With B2GP-PLYP-D3(BJ)//ωB97X-D3(BJ), we obtain for the reaction C₂F₃I(g) + e⁻ → CF₂CI⁺(g) + F(g) + 2e⁻ (parent molecule: trifluoroiodoethylene) (remark: this method's mean absolute error is over its lab check's limit) a thermochemical threshold at 0 K of 13.62 eV.
With LAK on r2SCAN geometries, we obtain for an H atom (neighbours Ga at 1.54 Å (which has 3 O); nearest O at 2.44 and 2.52 Å) at interstitial H (charge -1; as H on metal; nearest metals Ga at 1.5 Å, Zn at 2.5 Å, In at 2.5 Å, Ga at 3.0 Å and Zn at 3.4 Å) in amorphous phase of In-Ga-Zn-O with 1:3:2 cation stoichiometry (remark: such values missed their lab check, which had only other elements; a learned potential made the glass; usually not the lowest form at this charge) an electric quadrupole coupling constant C_Q of the ²H nucleus of 0.085 MHz and a ηQ of 0.12.
With r2SCAN-D4//ωB97X-D3(BJ), we obtain for the reaction ZrOCl₂(g) + e⁻ → ZrOCl⁺(g) + Cl(g) + 2e⁻ (remark: not checked against measurements) a thermochemical threshold at 0 K of 12.23 eV.
Calculations on the etch step *AlF + *N + HF(g) + HF(g) → *AlF-F + *N-H + HF(g) (HF splitting its H-F bond over AlF and N, with a second HF as the proton's relay) on (101̄0) face of AlN with one F adsorbed on each topmost Al site and one H on each topmost N site (0.93 nm² surface cell) with HSE06-D3(BJ)//r2SCAN+rVV10 yield a calculated gap between the highest occupied and lowest unoccupied levels of the thin slab before reaction, including surface states of 6.05 eV, a highest occupied level of the slab relative to the vacuum level before reaction of -9.18 eV, an E_LUMO − E_vac of the slab before reaction of -3.14 eV, a calculated thin-slab E_gap incl. surface states after reaction and desorption of any volatile product of 6.04 eV, a slab HOMO energy vs. vacuum after reaction, with any gas-phase product removed of -9.15 eV and a lowest unoccupied energy level of the slab relative to vacuum after the reaction step and removal of any gaseous product of -3.10 eV.